First-principles data

r2SCAN+rVV10 on rescaled PBEsol geometries run on Cu (Fm-3m), adsorbed atomic I on the (100) surface, unreconstructed, with the step along [011], on the vicinal (9 -1 1) surface with terraces 11.4 Å wide, one I per 7.6 Å of step, with I at the step, bonded to 2 Cu of the step's edge and 1 Cu of the step's foot (remark: not checked against measurements) finished: relative energy ΔE with respect to the most favorable terrace site = 0.08 eV